Computed values

| formula | case | method | result |
|---|---|---|---|
| GaN | Mn_Ga–S_N complex, charge state +1, S = 2, approximately Cs symmetry | r²SCAN on HSE06 geometries | net spin magnetization summed over all Ga sites 0.11 electrons; net spin magnetization summed over all Mn sites 3.66 electrons; net spin magnetization summed over all N sites 0.14 electrons; net spin magnetization summed over all S sites 0.08 electrons |
| monoclinic Ga2O3 | Mg_Ga–Mg_Ga complex, charge 0, spin 1, on the Ga site with 4 O at a mean 1.84 Å and the Ga site with 6 O at a mean 2.00 Å, about C1 symmetry | HSE06 | net spin magnetization summed over all Ga sites -0.04 electrons; net spin magnetization summed over all Mg sites -0.01 electrons; net spin magnetization summed over all O sites 2.05 electrons |